Computed values

* 4H-SiC in P63mc, N on C's site next to a vacancy of C, on the hexagonal site of C and the quasi-cubic site of C, net spin 1 μB at charge 0 and 0 μB at charge -1: DD-r2SCAN mass-weighted displacement ΔQ between the charge states (0/-1) 1.28 amu^½ Å, largest displacement of an atom between the charge states (0/-1) 0.19 Å